We ran ωB97M-V/SMD//B3LYP-D4 on the intermediate in the aqueous cleavage of the B-O bond of B(OH)2-OSi(OH)3 (a cluster model of borosilicate glass) by OH⁻ (3 further explicit waters, etchant at 1 mol/L, associative path; at this point: adduct) and found that its B-O Wiberg bond order (bond to the leaving group) is 0.77, its intrinsic atomic orbital charge on the central B is 0.88 e and its intrinsic atomic orbital charge on the leaving O is -0.93 e.